Computed values

1. Cd4Os7Pr23 (P6_3mc): r²SCAN, from the Fermi surface direction-averaged plasma frequency 0.87 eV
2. PtZnF6 (R-3): r2SCAN lattice contribution to the thermal conductivity along a at 300 K (Boltzmann transport, r2SCAN functional) 5.99 W m⁻¹ K⁻¹, lattice thermal conductivity along the b axis at 300 K (BTE, r2SCAN) 5.99 W m⁻¹ K⁻¹, κ_L along c at 300 K (r2SCAN-BTE) 8.59 W m⁻¹ K⁻¹, MFP below which phonons contribute 50% of κ_lat at 300 K (r²SCAN, BTE) 23.0 nm, isotopically pure average lattice thermal conductivity at 300 K (r2SCAN, BTE) 6.88 W m⁻¹ K⁻¹, fractional four-phonon contribution to the inverse lifetime of heat-carrying phonons at 300 K from Boltzmann transport theory at the r2SCAN level 9.3 %
3. Tm12CaH4O11F12 (P3m1): r2SCAN ρ 8.29 g/cm³, signed distance to the hull of all other phases (positive above) 72 meV per atom
4. Ir4MgSc3 (Im-3m): r²SCAN, with independent particles 365 nm k value of the film 1.51, film refractive index at 365 nm 2.71
5. K3C4S (P3m1): r²SCAN+rVV10 width of the transparency window above the lowest plasmon 1.30 eV, hyperbolic bandwidth 0.35 eV, chroma 26, CIELAB L* 15, redness (a*) 7, CIE 1976 colour parameter b* -25
6. ErRbSbF7 (P-1): r²SCAN+rVV10 formation energy per atom -3.4 eV per atom
7. MoWS4 (P-6m2), (11-28) surface plane: r²SCAN+rVV10 surface energy per unit area 1.4 J/m2
8. Ti4K2O9 (C2/c), temperature: 300: r²SCAN+U c-axis lattice thermal conductivity at 300 K from the Boltzmann transport equation with r2SCAN+U 1.80 W m⁻¹ K⁻¹
9. TiHfO4 (P2_12_12): the Bethe-Salpeter equation (on r²SCAN's bands) BSE-calculated electron–hole binding energy of the lowest-lying spin-singlet exciton 0.637 eV, first bright exciton energy above S_1 0.000 meV, energy difference ΔE between the first non-dark singlet state and the lowest singlet state 0.000 meV, total oscillator strength of the lowest bright exciton 1.52 per nm³, lowest bright exciton oscillator strength for optimally polarised light 4.5 per nm³, exciton singlet–triplet splitting 77.6 meV
10. cubic In2CaS4, (311) surface plane: r2SCAN surface energy per unit area 0.5 J/m2
11. Sc3ZnN2 (P6_3/mmc): r²SCAN, from the optical spectrum Drude plasma frequency 3.12 eV
12. 2H-WS2 (P63/mmc): r²SCAN+rVV10 ρ 7.58 g/cm³, signed distance to the hull of all other phases (positive above) -916 meV per atom, cohesive energy 5.77 eV per atom [lab value: density 7.5 g/cm³ (tungstenite, hexagonal, 283 K), cohesive energy 5.71 eV per atom (heats of formation)]
13. Sn2SeS (Pmc2_1): r²SCAN+rVV10 V/N 26 Å³/atom
14. Rb2Cs2Te3S3 (P1), (1-21) surface plane: r²SCAN+rVV10 surface energy per unit area 0.3 J/m2
15. IrRhNdLaO6 (P2_1): Boltzmann equation in r²SCAN off-diagonal fraction κ_OD/κ_L at 300 K (BTE, r2SCAN) 5.85 %, κ_L,max/κ_L,min at 300 K (r2SCAN, BTE) 1.16, lattice contribution to the thermal conductivity along the least conducting axis at 300 K, calculated by solving the BTE with the r²SCAN functional 5.49 W m⁻¹ K⁻¹, mean relative phonon linewidth at 300 K (BTE, r2SCAN) 2.00 %, mean phonon thermal conductivity at 300 K calculated with the r2SCAN functional 5.8 W m⁻¹ K⁻¹
16. ReRb3O5 (P2_1/c): r²SCAN0 net magnetization 0.0 Bohr magnetons per atom
17. Ti3O2NF3 (Cmmm): r2SCAN reflectance difference between polarizations at 555 nm 37 points
18. Sn2Ga6GeSe9 (P31m): an independent-particle absorption spectrum (r²SCAN+rVV10, shifted to HSE06's gap) theoretical offset of the absorption edge above E_g 0.42 eV, double refraction for 589 nm light 0.095, optical constant n at 589 nm 3.07
19. Pd4Ti2CaSrSb4 (I-4), (100) surface plane: r2SCAN surface energy per unit area 0.9 J/m2
20. V3Ti2C5 (R-3m), spin-orbit: if heavy: linear response in r²SCAN electron-phonon coupling constant 0.66
21. Ga3Mg3N5 (P2_1/c): HSE06 formation energy per atom -0.6 eV per atom
22. Ti2SiC (P6_3/mmc): r2SCAN ρ 4.39 g/cm³, signed distance to the hull of all other phases (positive above) 34 meV per atom, cohesive energy 6.27 eV per atom, density of states at the Fermi level 0.36 per eV per atom
23. Pb3Sb4O9 (R3), temperature: 300: Boltzmann equation in PET-MAD, on a structure that the potential relaxed and DFT didn't average κ_L at 300 K (MLIP, BTE) 0.65 W m⁻¹ K⁻¹, κ_ph at 300 K along the most thermally conductive direction, from the BTE using a machine learning potential (MLP) 0.67 W m⁻¹ K⁻¹, lattice thermal conductivity along the least conductive direction at 300 K (BTE, machine-learned potential) 0.61 W m⁻¹ K⁻¹, MLIP-based Boltzmann-transport lattice thermal conductivity anisotropy (highest/lowest direction) at 300 K 1.10, mean phonon thermal conductivity κ_ph at 300 K for isotopically pure material (Boltzmann transport, machine-learned force field) 0.65 W m⁻¹ K⁻¹, MLIP-predicted mean relative line width of the phonon modes at 300 K from the Peierls-Boltzmann equation 6.83 %
24. NiCs2O2 (I4/mmm), temperature: 300: Boltzmann equation in r²SCAN+U r2SCAN+U BTE mode-averaged phonon linewidth normalized by frequency at 300 K 11.8 %